First-principles data

compound & space group & method & result & experiment \\
\hline
RbSiH5 & Ima2 & r2SCAN & Bader partial charge averaged over Rb sites 0.85 e; Bader partial charge averaged over Si sites 2.73 e; Bader partial charge averaged over H sites -0.71 e & - \\
tetragonal LaRhC$_2$ & P4$_1$, #76 & r2SCAN & mean La Bader volume 20.0 Å³; mean Rh Bader volume 18.5 Å³; mean C Bader volume 11.1 Å³ & - \\
orthorhombic Mg$_3$Au$_2$Zn$_2$ & Cmmm, #65 & r2SCAN & formation energy -0.3 eV per atom & - \\
C6H8N4S & C2/c & r2SCAN+rVV10 shifted to the HSE06 gap & optical absorption edge at 1 μm⁻¹ (direct transitions only) 3.97 eV; calculated blueshift of the absorption onset from the bandgap 0.07 eV; optical absorption edge at 10 μm⁻¹ (direct transitions only) 4.09 eV; direct contribution to the absorption coefficient at 589 nm 0.00 per μm; ideal solar cell efficiency for a 0.5 μm thick absorber with direct absorption only 0.0 % & - \\
trigonal ordered Mg$_{0.5}$Zn$_{0.5}$O & P3m1, #156 & HSE06 & calculated electronic band gap 3.6 eV & Mg0.5Zn0.5O (alloy): band gap 4.5 eV (film, metastable solid solution) \\
olivine-type NaErGeO$_4$ & - & r2SCAN shifted to the HSE06 gap & refractive index along the a axis at 589 nm 1.75; index of refraction for b-polarized light (589 nm) 1.73; RI at 589 nm (along c) 1.74 & - \\
hexagonal Y$_5$Sn$_3$C & P6$_3$/mcm, #193 & r2SCAN & μ$_{0M}$ 0.026 T; spin polarisation at the Fermi level 0.0 % & - \\
rhombohedral Rb$_3$Na$_3$ZnF$_8$ & R$\bar{3}$m, #166 & r2SCAN & occupation n_4p per Rb atom 6.0; barycentre of the filled part of the Rb 4p band referenced to the valence band edge E$_v$ -8.26 eV; occupation n_3d per Zn atom 10; barycentre of the filled part of the Zn 3d band referenced to the valence band edge E$_v$ -2.62 eV; occupation n_2p per F atom 5.8; barycentre of the filled part of the F 2p band referenced to the valence band edge E$_v$ -1.44 eV & - \\
orthorhombic CaAg$_2$Sn & Pmmn, #59 & r2SCAN & density of states at the Fermi energy 0.22 per eV per atom & - \\
KCr5Se8 & C2/m & r2SCAN & elastic modulus c$_{11}$ 89.3 GPa; elastic modulus c$_{12}$ 28.6 GPa; elastic modulus c$_{13}$ 31.9 GPa; elastic modulus c$_{22}$ 120 GPa; elastic modulus c$_{23}$ 30.2 GPa; elastic modulus c$_{33}$ 83.8 GPa & - \\
AgCuV2O6 & C2/c & HSE06 & calculated minimum direct energy gap 2.00 eV; calculated SOC-corrected band gap 1.98 eV & - \\
cubic FeIrP & F$\bar{4}$3m, #216 & r2SCAN & unscreened free-electron (Drude) plasma energy 4.14 eV; lowest bulk plasmon energy 22.37 eV; localized surface plasmon resonance quality factor −ε$_1$/ε$_2$ at 633 nm 0.15; solar absorptance of an opaque sample 38 %; daylight transmittance of a 10 nm film 19 %; mean ε2 over 800–2500 nm (interband only, no Drude term) 47 & - \\